{"formula": "amorphous SiO₂ with a surface OH density of 4.1 nm⁻²", "case": "reaction O-H* + GaMe3 → O-GaMe2* + CH4 (first ligand exchange), calculated in a cell of 1.45 square nanometers", "xc": "HSE06-D3(BJ)//r2SCAN+rVV10 with a ωB97M-V cluster correction", "remark": "not checked against measurements; one patch of a glass that a learned potential made", "E_ads before reaction (negative = bound) [eV]": -0.78, "final-state energy with the by-product desorbed, referenced to the isolated reactants [eV]": -1.68, "energy change on going from infinitely separated reactants to surface-bound products, before any desorb [eV]": -1.78, "ΔE for desorption of the volatile product [eV]": 0.10}